Computed values

tetragonal Zr8Bi (space group I4/mmm), neutral native bismuth interstitial (Bi_{i}), 27-site supercell, μ_Zr at the Zr-rich limit by PET-MAD-S 1.6 (machine-learned potential) => defect formation enthalpy ΔHf 4.16 eV
tetragonal Y5SnTe4 (space group I4/m), neutral yttrium-on-tellurium antisite defect (Y_{Te}), 30-atom supercell by DFT (PBEsol) => density of states within about 0.4 eV of the Fermi energy 0.526 states/eV per atom
InGaAl4Sb6 (space group P1), neutral Al vacancy (site 4 of 4), 24-atom cell, from the pure elements by DFT (r2SCAN) (remark: doubtful) => defect formation enthalpy ΔHf 2.73 eV
cubic RhCoZnAl (space group F-43m) by DFT (PBEsol) (remark: without LO-TO splitting) => top zone-centre optical mode 321 cm-1
trigonal MgPb2S2Se (space group P3m1), (11-20) slab, 4.1 Å thick layer by hybrid DFT (HSE06) => surface energy per unit area 0.15 J m-2
Mo3N2 (space group R-3m), (10-11) surface, 4.9 Å film by mBEEF (remark: doubtful: it includes the strain energy of another functional's geometry) => surface energy per unit area 2.26 J m-2
tetragonal SrGa6 (space group P4/mmm), neutral hydrogen interstitial (H_{i}), 28-atom supercell by r²SCAN+SOC => density of states within about 0.4 eV of the Fermi energy 0.282 states/eV per atom
tetragonal WPtAu (space group P4/nmm), (100) slab, 9.7 Å thick layer by hybrid DFT (HSE06) (remark: doubtful: it includes the strain energy of another functional's geometry) => surface energy per unit area 2.25 J m-2
orthorhombic Ba2CuO3 (space group Immm), oxygen-site chlorine (Cl_{O}) (next to 1 Cu), 1-in-15 replacement by DFT (r2SCAN) => density of states within about 0.4 eV of the Fermi energy 0.170 states/eV per atom
tetragonal RuIrCuAl (space group P4mm), (110) slab, 8.1 Å thick layer by DFT (r2SCAN) => surface energy per unit area 2.18 J m-2
NaLiScSbS4 (space group P2/m) by DFT (PBEsol) => compression modulus 52 GPa
orthorhombic BaIr2Sn2 (space group Cmme), iridium-site rhodium (Rh_{Ir}) (4-fold site), 1-in-12 replacement by DFT (LDA) => density of states within about 0.4 eV of the Fermi energy 0.634 states/eV per atom
monoclinic PdGa3Sn (space group P2_1/m) by DFT (r2SCAN) => density of states within about 0.2 eV of the Fermi energy 0.312 states/eV per atom
trigonal TaWN (space group P31m), (10-10) slab, 13.5 Å thick layer by DFT (r2SCAN) => density of states within about 0.2 eV of the Fermi energy 0.523 states/eV per atom
rhombohedral SrBiFeTiO6 (space group R3) by TM (remark: not the ground state) => maximum local spin moment 0.902 Bohr magnetons
tetragonal Mg2AgAlSe4 (space group I-42m), (100) slab, 14.9 Å thick layer by HSEsol => computed electronic band gap 1.91 eV
monoclinic CoC4N2H8O4 (space group C2/m), isolated sheet, 2L by HSE06+D3 => VBM depth below vacuum 6.52 eV
triclinic Ag7Cu2 (space group P-1), (100) slab, 4.8 Å thick layer by DFT (PBEsol) (remark: doubtful: a label or description may not fit the structure that was computed) => surface energy per unit area 1.29 J m-2
CaAu4Cd2 (space group I4/mmm), Pt substituting for Au, 1 in 16 by DFT (PBEsol) => density of states within about 0.4 eV of the Fermi energy 0.303 states/eV per atom
tetragonal Ag3Cu7 (space group P4mm), (110) slab, 3.9 Å thick layer by DFT (PBEsol) => work function φ 4.76 eV
orthorhombic TiPt4 (space group Imma), (001) slab, 14.0 Å thick layer by PET-OMat-S (machine-learned potential) => surface energy per unit area 1.66 J m-2
La4Pt3Au (space group Pmm2), neutral Au-on-La antisite (next to 7 Pt), 32-atom cell by hybrid DFT (HSE06) => density of states within about 0.4 eV of the Fermi energy 0.603 states/eV per atom
argyrodite Li6PO5Cl, neutral native chlorine interstitial (Cl_{i}), 52-site supercell, all Δμ = 0 relative to the elemental phases by hybrid DFT (HSE06) (remark: doubtful: it includes the strain energy of another functional's geometry) => defect formation enthalpy ΔHf 6.85 eV
orthorhombic LaAuIn (space group Pnma) by AM05 => density of states within about 0.4 eV of the Fermi energy 0.746 states/eV per atom